{"compound": "Co2Zr3Ge4", "space_group": "C2/m", "method": "mBEEF", "average DOS within approximately ±0.4 eV of the Fermi level [states/eV per atom]": 0.585}
{"compound": "CoCuIn2", "space_group": "P4/mmm", "system": "neutral In-on-Cu antisite, 32-atom cell", "method": "PBEsol", "average DOS within approximately ±0.4 eV of the Fermi level [states/eV per atom]": 0.470, "net magnetic moment of the simulation cell (spin only) [μB]": 0.000, "largest local spin magnetic moment μ_spin [μB]": 0.713}